{"compound": "Al₄AgNi₂Co", "space_group": "P4/mmm", "method": "PW91", "D(E) averaged from about 0.2 eV below to about 0.2 eV above EF [states/eV per atom]": 0.498}
{"compound": "B2 TiNi", "space_group": "Pm-3m", "system": "at 9 GPa", "method": "PBE", "D(E) averaged from about 0.2 eV below to about 0.2 eV above EF [states/eV per atom]": 1.352, "mean magnitude of the group velocity on the Fermi surface [10⁵ m/s]": 3.497}
{"compound": "Sr2PdHgO4", "space_group": "P4/mmm", "method": "r2SCAN", "remark": "doubtful", "D(E) averaged from about 0.2 eV below to about 0.2 eV above EF [states/eV per atom]": 0.156}
{"compound": "V2S5", "space_group": "P2/m", "system": "at 3 GPa", "method": "PBEsol", "D(E) averaged from about 0.2 eV below to about 0.2 eV above EF [states/eV per atom]": 0.641}
{"compound": "silver gallium ditelluride", "space_group": "R3̄m", "method": "revPBE+D3", "D(E) averaged from about 0.2 eV below to about 0.2 eV above EF [states/eV per atom]": 0.509, "mean magnitude of the group velocity on the Fermi surface [10⁵ m/s]": 7.112}
{"compound": "Au", "space_group": "Fm-3m", "system": "+3% biaxial strain in the (001) plane", "method": "WC", "D(E) averaged from about 0.2 eV below to about 0.2 eV above EF [states/eV per atom]": 0.295, "mean magnitude of the group velocity on the Fermi surface [10⁵ m/s]": 13.23}
{"compound": "ZrZnP", "space_group": "P-62m", "method": "PBE", "D(E) averaged from about 0.2 eV below to about 0.2 eV above EF [states/eV per atom]": 0.574}
{"compound": "Ga₂ZnTi", "space_group": "P4/mmm", "system": "+1.5% [001] uniaxial strain, lateral dimensions fixed", "method": "PBEsol", "D(E) averaged from about 0.2 eV below to about 0.2 eV above EF [states/eV per atom]": 0.312, "mean magnitude of the group velocity on the Fermi surface [10⁵ m/s]": 6.282}
{"compound": "Hg₃Ca₂Si", "space_group": "R3̄m", "method": "PBE", "remark": "doubtful: the k-mesh, or the interpolation on it, may be too coarse", "D(E) averaged from about 0.2 eV below to about 0.2 eV above EF [states/eV per atom]": 0.508}
{"compound": "Sn2C3Si3", "space_group": "P3m1", "method": "LDA", "D(E) averaged from about 0.2 eV below to about 0.2 eV above EF [states/eV per atom]": 0.271}
{"compound": "SbGaNAs", "space_group": "P3m1", "method": "PBE", "D(E) averaged from about 0.2 eV below to about 0.2 eV above EF [states/eV per atom]": 0.300}
{"compound": "CdSiSbCl", "space_group": "P3m1", "method": "LAK", "D(E) averaged from about 0.2 eV below to about 0.2 eV above EF [states/eV per atom]": 0.512}